DFT results

Crystal & Space group & System & Functional & Remark & Result \\
\hline
chlorine adatom on a clean tungsten (110) surface & - & coverage of 0.88 nm⁻² & rev-vdW-DF2 & the same calculation in r2SCAN+rVV10 missed its lab check & adsorption energy (negative if bound) -4.26 eV; adsorption energy referenced to half a gas-phase Cl₂ molecule -2.85 eV \\
amorphous InGaO_x (In/Ga = 1/2) & - & O atom (bonded to 1 In and 2 Ga; 3.91 Å from the defect) at interstitial H (charge -1; as H on metal; nearest metals Ga at 1.5 Å, Ga at 2.2 Å, Ga at 2.8 Å, Ga at 3.1 Å and Ga at 3.7 Å) & HSE06 on r²SCAN geometries & such values missed their lab check; a learned potential made the glass; usually not the lowest form at this charge; includes a lasting rearrangement of the glass & ¹⁷O QCC (C_Q) 4.84 MHz \\
third transition state in the aqueous cleavage of the Si-N bond of SiF3-NHSi(OH)3 (a cluster model of silicon nitride) by HF with H3O⁺ & - & 3 further explicit waters, etchant at 1 mol/L, its parts already together, associative path; at this point: Si-O forms and H transfer & B3LYP-D4/C-PCM & - & r(Si–N_leaving) 1.947 angstrom; imag. freq. (abs. value) 48 1/cm; length of the forming Si–O bond 3.211 angstrom; angle of the bond being formed to the leaving-group bond 73 degrees \\
Zn and W co-doped wurtzite GaN (12.5% and 4.17% of cation sites, respectively) & - & fully relaxed, single Ga₄₀Zn₆W₂N₄₈ SQS & LDA & not checked against measurements & kt^2 1.8 % \\
Al(111)/w-Al₀.₆₇Sc₀.₃₃N(0001)/Al(111) capacitor in short circuit & - & 8 cation planes thick, ordered alloy with zigzag chains of the rarer cation, fcc Al strained to fit the film, abrupt single-domain model, with 1 N added for each outermost cation at its top interface, polarized toward the top interface, at the interface that the polarization points away from & r²SCAN+rVV10 & not checked against measurements; an electrode reconstructed & area-normalised count of contacts from film nitrogen to electrode aluminum 10.9 per nm²; shortest contact distance between film N and electrode Al atoms 1.93 angstrom; avg. contact length, film N to electrode Al 1.96 angstrom; area-normalised count of contacts from film scandium to electrode aluminum 14.5 per nm²; shortest contact distance between film Sc and electrode Al atoms 2.94 angstrom; avg. contact length, film Sc to electrode Al 3.23 angstrom \\
oxidative addition reaction [Ru(tmm)(CO)₂] + Si₂H₆ → [Ru(SiH₃)₂(tmm)(CO)₂] in the gas phase & - & tmm: trimethylenemethane & r²SCAN-D4//ωB97X-D3(BJ) & the same calculation in ωB97M-V missed its lab check on activation energies & enthalpy barrier at 298 K with respect to the free reactants on the singlet potential energy surface -26.2 kJ/mol \\
indium and niobium co-doped HfO₂, monoclinic P21/c polymorph, 3.12% and 3.12% of cation sites respectively & - & fully relaxed, single Hf₃₀InNbO₆₄ SQS & r²SCAN+rVV10 & - & ECN of O 3.4; mean bond length of oxygen atoms 2.125 angstrom \\
aq. reaction producing SiH₂F(OH) + GeH₄ from HF + SiH₂(OH)(GeH₃) & - & un-ionized molecules at 1 M in pure water, without explicit solvation & PBE0-D3(BJ)/SMD//B3LYP-D4 & checked against only a few measurements; the continuum hydrates HF too weakly & reaction free energy at 25 °C -117.9 kJ/mol \\
GaN & - & N self-interstitial, charge 0, spin 1/2, about Cs symmetry, nucleus: N with 4 Ga at 1.92 to 1.97 Å, 3.77 Å from the atom with the most spin, mean of 2 alike & HSE06 & - & net p-electron spin within the atom's projector augmented-wave sphere 0.016 electrons \\
2H-WSe₂:Nb (P63/mmc, [Nb] = 3.2×10²⁰ cm⁻³, 2% of W sites) & - & bulk layered material, neutral dopants in a periodic supercell, r2SCAN+rVV10 lattice constants of the pristine host & r²SCAN on r²SCAN+rVV10 geometries & not checked against measurements & Δ(E_VBM − EF) on switching on spin-orbit coupling for the pristine host in the rigid-band approximation (RBA) at the same p-type carrier density -0.033 eV \\
the gas-phase dissociative electron attachment e⁻ + SiH3(OMe) → SiH2(OMe) + H⁻ & - & - & r²SCAN-D4//ωB97X-D3(BJ) & not checked against measurements & thermochemical threshold at 0 K 3.04 eV \\
bixbyite In₂O₃ & Ia3̄ & substitutional N on the O site, Q = +3 e, N_unpaired = 2, off-site relaxation of N, free-carrier scattering omitted, N_defect = 1 x 10^20 cm^-3 & r²SCAN + T-matrix and Boltzmann transport & this method missed its lab check on dopants that give free carriers; the defect's scattering is probably a little low; leaves out scattering by the defect's spin or reorientation; rough, as an atom is too loosely held to be harmonic & phonon thermal conductivity kph at 300 K for a Casimir length of 20 nm 3.08 W/(m·K); phonon thermal conductivity kph at 300 K for a Casimir length of 100 nm 4.40 W/(m·K); phonon thermal conductivity kph at 300 K for a Casimir length of 1000 nm 6.50 W/(m·K) \\
a-SiOC (9 at.% C, H-free, Si₄₂C₁₀O₆₄ supercell) & - & one NH3 molecule, one cell's bottleneck, ring atoms: 9 Si + 2 C + 7 O, center to nearest atom of undisturbed glass: 1.71 Å, shortest contact: N–Si 1.90 Å & rev-vdW-DF2 on r²SCAN+rVV10 geometries & not checked against measurements; the glass is a bond-switching model; for the intact gas, which may also react with the glass & gas permeation barrier, taken as the maximum insertion energy along the easiest path through the glass with respect to the free gas 0.58 eV; energy barrier for diffusion along the easiest path through the glass (highest point minus lowest-energy site) 1.85 eV \\
isolated Br⁰–Te⁰ atom pair & - & spin treatment: unrestricted, state: lowest found & scalar-relativistic r²SCAN & - & spin-squared expectation value ⟨S²⟩ at 0.7 Å 3.76; spin-squared expectation value ⟨S²⟩ at 0.8 Å 0.76; spin-squared expectation value ⟨S²⟩ at 0.9 Å 0.76; spin-squared expectation value ⟨S²⟩ at 1 Å 0.76; spin-squared expectation value ⟨S²⟩ at 1.1 Å 0.76; spin-squared expectation value ⟨S²⟩ at 1.2 Å 0.76 \\
amorphous In-Ga-Zn oxide (In:Ga:Zn = 5:1:3) & - & O atom (bonded to 4 In at 2.10 to 2.28 Å), defect-free, quenched sample 3 & HSE06 on r²SCAN geometries & such values missed their lab check; a learned potential made the glass & ¹⁷O QCC (C_Q) -2.97 MHz \\
bare (110) face of RuAl & - & Cl atom (bonded to Si, and to Ru of the surface) of intact adsorbed SiH3Cl, surface coverage 1.00 nm⁻² & RPBE ΔSCF on r²SCAN+rVV10 geometries & not checked against measurements; at best metastable, as a reacted form is lower & Cl 2p3/2 XPS chemical shift referenced to Cl bonded to Si in the free SiH₃Cl molecule after addition of the adsorbate-free surface's work function -1.41 eV \\
Si(001)-(2×1):H surface (termination intact outside the sites involved) & - & gain peak (mostly the antisymmetric deformation of CH3 bonded to Ge) in the infrared difference spectrum (after less before, reacting groups only, field normal to the surface, 20 cm-1 line width) of the step SiH3CH3(g) → SiH3* + CH3* (at the two atoms of one dimer (bare Ge and bare Ge)), in-plane cell area of 2.4 nm² & r²SCAN+rVV10 & not checked against measurements; this method's intensities are noisy on Si and Ge, and weak ones by twofold or more; the product may have lower forms & infrared intensity per cell of a single line as high as the gain peak 1.7 km/mol \\
MoF6 adsorbed on β-Si3N4(0001) with 6.0 F and 6.0 NH per nm² & - & coverage 0.67 per nm², intact & r²SCAN+rVV10 & the gap nearly closes, so it's sensitive to the cell and method & shortest nonbonded F···H distance between adsorbate F and surface H 2.27 angstrom; largest Δd(Mo-F) on adsorption 0.026 angstrom \\
polar orthorhombic (Pca2_1) ZrO₂, Ce on 12.5% of cation sites, dopants filling adjacent cation planes in turn, planes normal to the polar phase's c axis & - & stress-free Zr₂₈Ce₄O₆₄ cell, monodomain, 1 = long axis, 3 = polarization direction with fluorite as the nonpolar reference & HSE06 & not checked against measurements & d33 piezoelectric coefficient -1.5 pm/V; d31 piezoelectric coefficient -3.9 pm/V; d32 piezoelectric coefficient -3.1 pm/V; d15 piezoelectric coefficient -3.4 pm/V; d24 piezoelectric coefficient 7.6 pm/V; effective d33,f of a film clamped by its substrate, along c -3.58 pm/V \\
t-phase HfO₂ (space group P42/nmc) with 25 cation% Zr & - & fully relaxed, single Hf₂₄Zr₈O₆₄ SQS & GGA-PBEsol & the same calculation in r2SCAN+rVV10 missed its lab check & energy difference from the polar Pca2_1 phase, E − E(Pca2_1) 62.9 meV per formula unit \\
reaction dmap* → CH3N(CH3)CH2C(CH3)O* + H* on Ni/Si-terminated NiSi(010) (axes b < a < c) & - & dmap: 1-dimethylamino-2-propoxide & r²SCAN+rVV10//rev-vdW-DF2 & the same calculation in rev-vdW-DF2 missed its lab check; the barrier may be too low, as DFT didn't follow the whole path & barrier height from the adsorbed reactant to the transition state 1.08 eV \\
EtSH adsorbed on 4H-SiC(0001), with one H on each top Si atom & - & coverage 1.02 × 10¹⁴ cm⁻², molecular state & ωB97M-V//r²SCAN+rVV10 & not checked against measurements & adsorption energy (negative if bound) -0.31 eV \\
polar orthorhombic ZrO₂ (space group 29) with cation-site Lu at 6.25% and compensating O vacancies on 1.56% of the O sublattice & - & zero pressure, single Zr₃₀Lu₂O₆₃ SQS realization, uniform (no nucleation or domain walls) switching via Pbcm with through-plane O displacement past the cations & r²SCAN+rVV10 & this method missed its lab check; real films switch at far lower fields & Ec (intrinsic, max. path slope, forward) 15.5 MV/cm; theoretical intrinsic coercivity from the steepest slope of the polarization-reversal path, backward 14.3 MV/cm \\
amorphous InGaZnO4 & - & O atom (neighbours Zn at 2.06 Å (which has 4 O), In at 2.11 Å (5 O), In at 2.15 Å (5 O), In at 2.24 Å (6 O); 2.32 Å from the defect) at an O vacancy (charge +2; the missing O was bonded to 2 In, 1 Ga and 1 Zn; nearest metals In at 2.3 Å, In at 2.3 Å, Zn at 2.5 Å, Ga at 2.9 Å and Ga at 3.2 Å) & HSE06 on r²SCAN geometries & such values missed their lab check; a learned potential made the glass; the sign means little, as η is near 1 & ¹⁷O QCC (C_Q) -2.13 MHz; EFG asymmetry parameter η 0.90 \\
gaseous Si(SiCl3)Cl2⁻ & - & singlet, anion of: dichloro(trichlorosilyl)silicon & ωB97X-D3(BJ) & - & Si–Si separation 2.365 angstrom; Si–Cl distance (center to ligand) 2.179 angstrom; Cl-Si-Cl angle (at the central atom) 99 degrees; Cl-Si-Si angle (at the central atom) 91 degrees \\
AlCl₃ adsorption on the bare alpha-quartz SiO₂(0001) slab capped by siloxane bridges & - & coverage 0.70 × 10¹⁴ cm⁻², molecular state & CCSD(T)-corrected RPA+rSE//r²SCAN+rVV10 & not checked against measurements; counts from the monomer, though the vapour can be largely dimers & adsorption energy (negative if bound) -0.66 eV \\
SiBr₂I* dissociation to SiBrI* + Br* over Si-terminated TiSi(210) (lattice constants b < c < a) & - & - & rev-vdW-DF2 & the saddle is mainly another motion than the bond's breaking & transition-state Si–Br bond length for the bond being broken 2.37 angstrom; transition-state imaginary-mode wavenumber with immobile slab atoms, sign dropped 17 1/cm; net charge on the adsorbate at the saddle point (Bader partitioning) -0.76 e; change in forward activation energy on including zero-point energy -0.01 eV \\
one lithium atom on an unsupported 1T-PtSe₂ monolayer with two selenium vacancies, one on each side, at the closest possible distance & - & at its adsorption site & r²SCAN+rVV10 & this method missed its lab check & perpendicular distance from the mid-plane of the sheet 1.91 angstrom \\
CF₂ on the aminated (001) surface of monoclinic HfO₂, carrying 3.8 bridging NH₂ and 3.8 bridging OH groups per nm² & - & coverage 0.95 per nm², reacted: CHF2 (with H from the surface, on N) & RPBE-D3//r²SCAN+rVV10 & not checked against measurements; the surface is metastable, as it has a lower form; other products may be lower & energy of reactive adsorption from the gas phase, negative for exothermic adsorption -2.56 eV \\
CH₃CH(CH₃)NCHCNCH(CH₃)CH₃(a) → CH₃CH(CH₃)NCHC(a) + CH₃CH(CH₃)N(a) at the Si-terminated CoSi₂(111) surface & - & - & harmonic transition-state theory on optB88-vdW//rev-vdW-DF2 & the same calculation in rev-vdW-DF2 missed its lab check on barriers & log10 of the forward rate constant in s⁻¹ at 200 °C 1.5; log10 of the forward rate constant in s⁻¹ at 300 °C 3.5; log10 of the forward rate constant in s⁻¹ at 400 °C 4.9; log10 of the reverse rate constant in s⁻¹ at 300 °C, per site at unit coverages 6.6 \\
gas-phase dissociative ionization e⁻ + GaMe2(NSi2H6) → GaMe2⁺ + NSi2H6 + 2 e⁻ & - & - & B2GP-PLYP-D3(BJ)//ωB97X-D3(BJ) & not checked against measurements & thermochemical threshold at 0 K 10.30 eV \\
clean C54-TiSi₂(001) slab & - & surface Ti atom (bonded to 8 Si, and to F of the adsorbate; 2.1 Å below the adsorbate-free surface's top heavy atom) beside intact adsorbed MoF6, surface coverage 0.64 nm⁻² & r²SCAN ΔSCF on r²SCAN+rVV10 geometries & its lab check passed, but had no case like this; the thin slab distorts; the surface is metastable, as it has a lower form; partly dissociated, with a bond stretched by over 18%; its calibration, in a metal, may not carry over; at best metastable, as a reacted form is lower; a bond of the surface opens & Ti 2p3/2 core-level binding energy (CLBE, Fermi-level reference, aligned to one measured peak) 453.95 eV \\